When the formation of Al(N(CH3)2)2* and (Cp)* from Al(N(CH3)2)2(Cp)* on CoAl(110) terminated by both Al and Co atoms is calculated with rev-vdW-DF2, the transition-state Al–C bond length for the bond being broken is 3.06 angstrom, the ν‡ (magnitude of the imaginary frequency, fixed slab) is 70 cm⁻¹, the net QTAIM charge on the adsorbate in the transition state is -0.37 e and the zero-point energy correction to the forward activation energy is -0.02 eV. We ran rev-vdW-DF2 on the elementary step Al(CH3)Cl* + * → AlCl* + CH3* on Rh(111) and found that its transition-state Al–C bond length for the bond being broken is 2.96 angstrom, its ν‡ (magnitude of the imaginary frequency, fixed slab) is 63 cm⁻¹, its net QTAIM charge on the adsorbate in the transition state is 0.97 e and its zero-point energy correction to the forward activation energy is -0.01 eV. When the reaction Al(CH3)* → Al* + CH3* on Al/Sc-terminated Al3Sc(111) precovered with 9.5 C per nm² (1.16 nm² cell) is calculated with rev-vdW-DF2 (remark: the layer has a lower arrangement that the search missed; the barrier may be far too high, as the path may not begin at the reactant's lowest pose; the surface itself rearranges; may include a further rebuilding of the surface), the transition-state Al–C bond length for the bond being broken is 2.55 angstrom, the ν‡ (magnitude of the imaginary frequency, fixed slab) is 90 cm⁻¹ and the zero-point energy correction to the forward activation energy is -0.03 eV. When the reaction Al(CH2CHCH2)(C2H5)2* → Al(C2H5)2* + CH2CHCH2* on Al/Rh-terminated RhAl(110) is calculated with rev-vdW-DF2, the transition-state Al–C bond length for the bond being broken is 2.97 angstrom, the ν‡ (magnitude of the imaginary frequency, fixed slab) is 96 cm⁻¹, the net QTAIM charge on the adsorbate in the transition state is 0.07 e and the zero-point energy correction to the forward activation energy is -0.04 eV.